DFT results

r²SCAN predicts that CoPrGe3 (space group I4mm, No. 107) has a shear modulus G of 57.6 GPa, an elastic modulus of 146 GPa, a Poisson's ratio ν of 0.27, a ρ of 7.58 g/cm^3, a K of 105 GPa and an elastic anisotropy index Aᵁ of 0.04.
r²SCAN predicts that Al2NiSc3 (space group P4/mmm, No. 123) has a shear modulus G of 36.1 GPa, an elastic modulus of 95.3 GPa, a Poisson's ratio ν of 0.32, a ρ of 3.79 g/cm^3, a K of 86.4 GPa and an elastic anisotropy index Aᵁ of 8.4.